Ti4CuAg (P4/mmm) by revTPSS → formation energy -0.09 eV/atom
Ba2ZnS3 (Pnma) by HSE06 → formation energy -1.87 eV/atom
Co(HCO2)2·2H2O (P2_1/c) by r²SCAN+U → formation energy -1.09 eV/atom
Sb16Te3 (R-3m) by r²SCAN+rVV10 → formation energy -0.03 eV/atom
CaPb16Zn3Ti4Nb8O48 (Cm) by r2SCAN → formation energy -2.26 eV/atom
Cu2MgSiSe3S (Cm) by r²SCAN+rVV10 → formation energy -0.68 eV/atom
La3Pd2Al9 (Imm2) by r2SCAN → formation energy -0.61 eV/atom
SrInGeH (P3m1) by r²SCAN+rVV10 → formation energy -0.52 eV/atom